Calculated properties

With r2SCAN+rVV10, we obtain for (Zn, Zr)-codoped w-GaN with Zn on 8.33% and Zr on 8.33% of cation sites (zero pressure, one Ga40Zn4Zr4N48 SQS) (remark: not checked against measurements) a k_t² of 3.6 %.

With transition-state theory on HSE06-D3(BJ)//r2SCAN+rVV10, we obtain for the reaction [C5H9O2]* + MoCl5 → Cl* + [C5H9O2]MoCl4* at a full inhibitor layer of pivalic acid (bound by tBuCOOH + OH* → C5H9O2* + H2O; 3.6 per nm²) on a-Al2O3 (7.2 OH/nm²) (supercell area 1.11 nm², p_gas = 10 Pa) (remark: not checked against measurements; from a constrained structure, not a true saddle; its electronic state is in doubt; one patch of a glass that a learned potential made; the final products' energy is unknown; the slab has a lower form; with estimated vibrations) a log10 of the net rate per site in s⁻¹ at 250 °C, for this reaction in the absence of competing ones of -34.1, a log10 of the net rate per site in s⁻¹ at 400 °C, for this reaction in the absence of competing ones of -27.0 and a log10 of the net rate per site in s⁻¹ at 550 °C, for this reaction in the absence of competing ones of -22.5.

Calculations on an O atom (bonded to 1 In, 1 Ga and 1 Zn at 1.83 to 2.18 Å) in amorphous form of InGaZnO4 (pristine, quenched model 1) with r2SCAN with semicore states (remark: such values missed their lab check; a learned potential made the glass) yield a ¹⁷O NMR quadrupolar coupling parameter C_Q of 2.79 MHz.

Calculations on interstitial N at the coincidence interface of Si-terminated CoSi2(111) with N-terminated wurtzite AlN(000-1) (ground-state interstitial site, one solute per 1.10 nm² of interface, 9:13 surface-cell match, rotation angle 13.9°, AlN under 0.7% and 0.7% in-plane strain) with r²SCAN (remark: not checked against measurements; an idealized interface, with no sites tried inside the AlN) yield a segregation energy referenced to an interstitial site in bulk CoSi2 (negative values favor segregation) of -2.32 eV.

Calculations on polar orthorhombic (Pca21) Hf0.5Zr0.5O2 with Y on 6.25% of the cation sites and compensating vacancies on 1.56% of the O sites ((001) film at -2% biaxial strain, one quasi-random Hf15Zr15Y2O63 cell, lowest unconstrained path found for polarization reversal in 32 formula units) with LDA (remark: not checked against measurements; the path passes a structure below both polar states) yield an energy barrier for polarization reversal of 31.2 meV per formula unit.

Calculations on a surface Ru atom (bonded to H, 6 Al and 4 Ru, and to As of the adsorbate; 0.1 Å above the adsorbate-free surface's top heavy atom; one of 2 alike) beside reacted AsH3 (split into AsH (on Al and Ru) and 2 × H (on Ru)) on bare, unpassivated (110) RuAl (1.00 nm⁻² coverage) with r2SCAN ΔSCF on r2SCAN+rVV10 geometries (remark: its lab check passed, but had no case like this; other products may be lower) yield a XPS chemical shift of Ru 3d5/2 from the substrate component of 0.35 eV, an initial-state component of the Ru 3d5/2 binding energy shift with respect to the substrate line of 0.33 eV and a Ru 3d5/2 core-level shift from the substrate line (final-state part only) of 0.02 eV.

Calculations on single Ru atom on freestanding pristine monolayer 1H-MoTe2 (at the global energy minimum) with r2SCAN+rVV10 yield a vertical distance from the sheet midplane of 0.00 angstrom, an atoms-in-molecules (AIM) charge on Ru of -0.19 e, a Hirshfeld spin population of Ru, N↑ − N↓ of 0.69 μ_B, a net spin moment of 2 μ_B, a shortest Ru–Mo distance d_min of 2.61 angstrom and a shortest Ru–Te distance d_min of 2.62 angstrom.

With B2GP-PLYP-D3(BJ)//ωB97X-D3(BJ), we obtain for gaseous PCl3 (name: phosphorus trichloride) (remark: not checked against measurements) an adiabatic ionization energy (AIE) of 9.68 eV, an adiabatic electron affinity (EA_a) of 1.33 eV and a negative-ion vertical detachment energy of 3.73 eV.

Calculations on Hf2Ag (#139) (geometry optimized at the r²SCAN level) with HSE06 + Boltzmann transport with a constant relaxation time (remark: the same calculation in r2SCAN missed its lab check on Hall coefficients for a constant mean free path) yield a weak-field ordinary Hall coefficient at 295 K with the magnetic field along the a axis of 7.54 ×10⁻¹⁰ m³/C, a low-field ordinary Hall coefficient R_H at 295 K for B ∥ c of 2.23 ×10⁻¹⁰ m³/C and an ordinary Hall effect (OHE) coefficient averaged over orientations at 295 K (weak field, negative for electrons) of 5.77 ×10⁻¹⁰ m³/C.

Calculations on a Mn interstitial (Mn_i) in 4H-silicon carbide with DD-RSH-CAM (remark: a lower state may be missing; a further charge may be stable; this method missed its lab check) yield a max. stable charge state q of 2 e.

Calculations on the reaction Ru(EtCp)2* → Ru(EtCp)* + (EtCp)* on Ru(0001) precovered with 7.5 O per nm² (1.59 nm² of surface per periodic cell) with harmonic transition-state theory on optB88-vdW//rev-vdW-DF2 (remark: the same calculation in rev-vdW-DF2 missed its lab check on clean surfaces' barriers; DFT didn't follow the whole path; may be too fast, as any rise to the separated fragments isn't counted) yield a decadic logarithm of the forward rate coefficient in s⁻¹ at 200 °C of -3.7, a decadic logarithm of the forward rate coefficient in s⁻¹ at 300 °C of -0.7, a decadic logarithm of the forward rate coefficient in s⁻¹ at 400 °C of 1.3 and a common logarithm of the reaction probability per surface collision from the gas phase at 300 °C, layer blocking not included of -6.6.

Calculations on an ordered monolayer of the thiol C2H6S (R-SH → RS* + ½ H2, R = ethyl) on bare Ta(110) (3.72 molecules per nm², 2 per cell) with optB88-vdW on rev-vdW-DF2 geometries (remark: this kind of calculation missed its lab check; such changes were mostly too negative; noisy by about 0.05 eV) yield an overlayer-induced change in work function ΔW of -2.09 eV.

Calculations on C on O's site in a stack of monoclinic ZrO2(010) between TiN(001) electrodes (3.1 Å from the electrode's outer plane at interface 1, in the monoclinic ZrO2, at a site bonded to 1 Ti + 2 Zr, 9.2×10¹³ per cm²) with LAK (remark: one site in one model; the defect moves or rebonds away from this site; includes a wider rearrangement of the stack; not checked against measurements) yield an energy of formation with respect to graphite and isolated O2 molecules, with the Fermi level set by the electrode of 5.79 eV.

Calculations on an O atom (neighbours Ga at 1.82 Å (which has 4 O), Ga at 1.89 Å (4 O), In at 2.31 Å (4 O); 2.71 Å from the defect) at an O vacancy (charge +1; the missing O was bonded to 1 In and 2 Ga; nearest metals In at 1.2 Å, Ga at 2.6 Å, Ga at 3.1 Å, Ga at 3.3 Å and Zn at 3.4 Å) in amorphous oxide with a metal composition of In:Ga:Zn = 1:4:1 with r²SCAN (remark: not checked against measurements; a learned potential made the glass; this form is never the stable one in HSE06) yield a ¹⁷O isotropic hyperfine coupling constant of -95.0 MHz, a smallest-magnitude principal value of the ¹⁷O hyperfine tensor of -84.0 MHz, an intermediate-magnitude ¹⁷O A-tensor principal component of -84.0 MHz and a largest-magnitude ¹⁷O A-tensor principal component of -117 MHz.

Calculations on the gas-phase dissociation SiH2Me → SiH2 + CH3 with B2GP-PLYP-D3(BJ)//ωB97X-D3(BJ) (remark: not checked against measurements) yield a 0 K bond dissociation energy of 2.78 eV.

With r²SCAN, we obtain for Bi at the fcc Cu Σ17(410)[001] symmetric tilt grain boundary (areal solute density 1/0.79 nm⁻²) (remark: not checked against measurements) a free surface segregation energy E_seg (bulk Cu substitutional reference, as-cleaved solute site, exothermic negative) of -2.82 eV.

With HSE06 (partly with r2SCAN force constants) + T-matrix and Boltzmann transport, we obtain for Ru on In's site in zinc-blende InP (F-43m) (charge +1, no free-carrier scattering, 1e20 defects/cm³) (remark: the same calculation in r2SCAN missed its lab check on dopants that give free carriers; from a small supercell, whose images affect the defect strongly) a κ_lat at 300 K with the defects modeled as pure mass disorder of 67.9 W m⁻¹ K⁻¹.

With r2SCAN+rVV10, we obtain for a free-standing (100) slab of nonpolar orthorhombic (Pbcn) HfO2 with 6 cation layers (1 O removed from each face of the 30 Å² slab cell with 2 F added for each one, indexed using cell edges of 4.9, 5.7 and 5.2 Å) (remark: not checked against measurements) a mean bond distance for surface fluorine with 1 nearest-neighbour cation of 1.93 angstrom, a mean Bader charge on surface fluorine atoms coordinated to 1 cation of -0.72 e, a mean cation–F bond length for 2-coordinate F at the surface of 2.09 angstrom, an average net atomic charge (Bader) of surface fluorine with 2 cation neighbors of -0.74 e, a mean cation–O bond length for 2-coordinate O at the surface of 1.95 angstrom and an average net atomic charge (Bader) of surface oxygen with 2 cation neighbors of -1.20 e.

With r2SCAN molecular dynamics, we obtain for one impact of a neutral 25 eV Ar atom on initially bare Si(100), with buckled dimers (p(2×2)), after adding 10.2 Cl per nm² (incident along the normal, on a line that passes 1.55 Å from Cl 0.7 Å below the top and 1.81 Å from Cl 1.9 Å below the top, slab at 0 K, depths below the host's highest atom, negative above it) (remark: one trajectory, not a mean) an instantaneous penetration depth of the projectile at 40.9 fs of 1.09 angstrom, an instantaneous penetration depth of the projectile at 90.7 fs of 3.34 angstrom, an instantaneous penetration depth of the projectile at 196.8 fs of 2.58 angstrom, an instantaneous penetration depth of the projectile at 340.8 fs of -0.56 angstrom and an instantaneous penetration depth of the projectile at 445.8 fs of -3.78 angstrom.

Calculations on the polar Pca2₁ phase of ZrO2 with 6.25 cat.% La and compensating vacancies on 1.56% of O sites (film orientation (001), -1% biaxial strain, Zr30La2O63 simulation cell, one quasi-random structure) with PBEsol (remark: not checked against measurements) yield a computed band-gap energy (counting any defect levels) of 3.4 eV.

With TASK on r2SCAN geometries, we obtain for heavily doped SiGe (F-43m) with 0.926% substitution of Si by P ([P] = 2.2×10²⁰ cm⁻³) (chemically ordered alloy, periodic neutral impurities, r2SCAN lattice of the undoped host, spin-orbit coupling neglected) (remark: not checked against measurements) an Ω_cell × rms electron–dopant matrix element M_kk′ for k and k′ 0.38 Å⁻¹ apart at 0.00 eV from the band edge of 50 eV Å³.

With ωB97M-V//ωB97X-D3(BJ), we obtain for gaseous AlMe2(nBu) (name: butyldimethylaluminium) an ionisation energy (vertical) of 9.05 eV and an adiabatic ionization energy (AIE) of 8.14 eV.

Calculations on an isolated K⁰–Cu⁰ atom pair (lowest potential curve found, separated-atom asymptote set to zero) with scalar-relativistic MP2 (remark: not checked against measurements) yield a pair potential V(r) at r = 0.5 Å of 1051.1 eV, a pair potential V(r) at r = 0.6 Å of 557.6 eV, a pair potential V(r) at r = 0.7 Å of 307.4 eV, a pair potential V(r) at r = 0.8 Å of 180.9 eV, a pair potential V(r) at r = 0.9 Å of 112.4 eV and a pair potential V(r) at r = 1 Å of 71.82 eV.

With ωB97M-V//ωB97X-D3(BJ), we obtain for the reactant complex of the gas-phase reaction Al(CH3CH(CH3)O)(CH3)2 + B(OH)(OSiH3)2 → Al(OB(OSiH3)2)(CH3CH(CH3)O)(CH3) + CH4 (singlet; second reactant: a molecular model of boron's hydroxyl; surface modeled: silica) (remark: not checked against measurements) a 298 K enthalpy referenced to the isolated reactants of -124.1 kJ mol⁻¹.